compound; case; method; remark; E_ads (negative for stable adsorption) [eV]
α-cristobalite SiO2(101) (4.9 single silanols per nm²) with adsorbed Si5H12; coverage 0.61 per nm², intact; HSE06-D3//r²SCAN+rVV10; the same calculation in r2SCAN+rVV10 missed its lab check; -0.70